compound	space group	method	surface energy [J/m²]
BiSb3Se6(2 0 -1) surface	P21/m	r2SCAN+rVV10	0.26
Ni2MnSi(1 1 0) surface	Fm-3m	DFT (r2SCAN)	1.58